DFT results

With PBEsol, we obtain for CsCl-type HfPd an atomic volume of 17.6 Å³ per atom.